We ran r2SCAN+rVV10 on MgAl2Se4 (space group R-3m) and found that its dimensionless Fröhlich parameter α (electrons) is 0.57, its electron Fröhlich polaron binding energy E$_{pol}$ is 22.9 meV, its average LO phonon energy is 40 meV and its static dielectric constant used in the polaron calculation is 8.2.
When the lithium beryllium antimonide LiBeSb (space group F-43m, no. 216) is calculated with r2SCAN, the dimensionless Fröhlich parameter α (electrons) is 0.23, the electron Fröhlich polaron binding energy E$_{pol}$ is 9.2 meV, the Fröhlich hole–LO-phonon coupling constant α is 0.20, the large hole polaron binding energy is 8.3 meV, the clamped-ion dielectric constant ε$_∞$ for polaron modeling is 11.50 and the static dielectric constant used in the polaron calculation is 14.7.
We ran r2SCAN on RbSbBrF$_3$ (space group P-1, no. 2) and found that its dimensionless Fröhlich parameter α (electrons) is 5.39, its electron Fröhlich polaron binding energy E$_{pol}$ is 141.9 meV, its average LO phonon energy is 24 meV, its clamped-ion dielectric constant ε$_∞$ for polaron modeling is 2.84 and its static dielectric constant used in the polaron calculation is 7.5.
We ran r2SCAN on SrGeN$_2$ (space group I-42d, no. 122) and found that its dimensionless Fröhlich parameter α (electrons) is 1.05, its electron Fröhlich polaron binding energy E$_{pol}$ is 62.0 meV, its Fröhlich hole–LO-phonon coupling constant α is 2.37, its large hole polaron binding energy is 146.4 meV, its clamped-ion dielectric constant ε$_∞$ for polaron modeling is 5.28 and its static dielectric constant used in the polaron calculation is 14.4.
When scotlandite (lead sulfite) is calculated with r2SCAN, the dimensionless Fröhlich parameter α (electrons) is 3.74, the electron Fröhlich polaron binding energy E$_{pol}$ is 141.8 meV, the Fröhlich hole–LO-phonon coupling constant α is 6.75, the average LO phonon energy is 36 meV, the clamped-ion dielectric constant ε$_∞$ for polaron modeling is 4.17 and the static dielectric constant used in the polaron calculation is 35.0.
When the sodium copper selenide NaCuSe (space group P4/nmm, no. 129) is calculated with r2SCAN, the dimensionless Fröhlich parameter α (electrons) is 0.62, the electron Fröhlich polaron binding energy E$_{pol}$ is 13.5 meV, the Fröhlich hole–LO-phonon coupling constant α is 1.59, the large hole polaron binding energy is 35.1 meV, the average LO phonon energy is 21 meV and the clamped-ion dielectric constant ε$_∞$ for polaron modeling is 7.17.
We ran r2SCAN on thallium indium disulfide (space group R-3m, no. 166) and found that its dimensionless Fröhlich parameter α (electrons) is 1.10, its electron Fröhlich polaron binding energy E$_{pol}$ is 28.2 meV, its Fröhlich hole–LO-phonon coupling constant α is 1.69, its large hole polaron binding energy is 44.7 meV, its clamped-ion dielectric constant ε$_∞$ for polaron modeling is 8.75 and its static dielectric constant used in the polaron calculation is 40.2.
When InGaTeO$_6$ (space group P312, no. 149) is calculated with r2SCAN, the dimensionless Fröhlich parameter α (electrons) is 1.20, the electron Fröhlich polaron binding energy E$_{pol}$ is 80.7 meV, the Fröhlich hole–LO-phonon coupling constant α is 5.81, the average LO phonon energy is 66 meV, the clamped-ion dielectric constant ε$_∞$ for polaron modeling is 3.98 and the static dielectric constant used in the polaron calculation is 11.3.
When tetragonal perovskite lead titanate is calculated with r2SCAN+rVV10, the dimensionless Fröhlich parameter α (electrons) is 2.33, the electron Fröhlich polaron binding energy E$_{pol}$ is 158.5 meV, the Fröhlich hole–LO-phonon coupling constant α is 1.53, the large hole polaron binding energy is 104.0 meV, the static dielectric constant used in the polaron calculation is 69.0 and the average LO phonon energy is 67 meV.
We ran r2SCAN+rVV10 on bismuth triiodide (space group C2/m, no. 12) and found that its dimensionless Fröhlich parameter α (electrons) is 2.03, its electron Fröhlich polaron binding energy E$_{pol}$ is 26.8 meV, its average LO phonon energy is 13 meV and its static dielectric constant used in the polaron calculation is 42.6.
We ran r2SCAN+rVV10 on Ba$_3$SbBr$_3$ (space group Pm-3m, no. 221) and found that its dimensionless Fröhlich parameter α (electrons) is 2.35, its electron Fröhlich polaron binding energy E$_{pol}$ is 41.4 meV, its Fröhlich hole–LO-phonon coupling constant α is 2.08, its large hole polaron binding energy is 36.6 meV, its average LO phonon energy is 17 meV and its static dielectric constant used in the polaron calculation is 10.2.
When Si$_2$O$_3$Te (space group Ima2, no. 46) is calculated with r2SCAN, the dimensionless Fröhlich parameter α (electrons) is 1.06, the electron Fröhlich polaron binding energy E$_{pol}$ is 89.3 meV, the Fröhlich hole–LO-phonon coupling constant α is 2.90, the large hole polaron binding energy is 254.6 meV, the average LO phonon energy is 84 meV and the clamped-ion dielectric constant ε$_∞$ for polaron modeling is 3.02.